{"formula": "La3Ti4O12", "sg": "R-3c, No. 167", "case": "double counting: following, kelvin: 600", "xc": "r2SCAN+DMFT at 600 K, paramagnetic", "DMFT bandgap Eg in the PM phase [eV]": 0.0, "DMFT quasiparticle mass enhancement m*/mb": 1.22, "DMFT Sommerfeld coefficient Cel/T per formula unit [mJ/(mol K²)]": 16.7, "largest PM-state long-lived site magnetic moment along one axis calculated with DMFT [μ_B]": 0.15}